r2SCAN+D4 with independent particles and HSE06's gap, where absorption reaches 1 per μm predicts that Sb2Te2Se in R3m (gap: HSE06, wavelength: 589, thickness: 500) has an E(α = 1 μm⁻¹) of 0.31 eV. r2SCAN+rVV10 predicts that Mg2FeH4 in Cmcm has a ΔEf of -0.22 eV/atom. r2SCAN+rVV10 gives KCaAs in F-43m a density ρ of 2.93 g cm⁻³ and an atomization energy per atom of 2.74 eV/atom. DFT (PBE) gives CsYbCl3 in Imma a density ρ of 4.17 g cm⁻³, an energy above the lowest-energy combination of other phases of -15 meV per atom and an atomization energy per atom of 3.58 eV/atom.